Calculated properties

HfZnN2 (P3m1, #156), carriers: electrons
functional: full matrix elements in PBEsol, on HSE06's bands
μ_n computed using full matrix elements: 24 cm²/(V s)